First-principles data

Crystal	System	Theory	Remark	Isotropic ¹¹⁵In hyperfine coupling a [MHz]	Axial ¹¹⁵In hyperfine coupling b (A∥ = a + 2b) [MHz]
cubic In2O3	F_{i}–Mo_{In}, charge 0, spin 1, on the In site with 6 O at a mean 2.19 Å, about C1 symmetry, nucleus: In with 6 O at 2.13 to 2.23 Å, 3.4 Å from the atom with the most spin	DFT-HSE06	the isotropic part lacks core polarization	92.4	1.74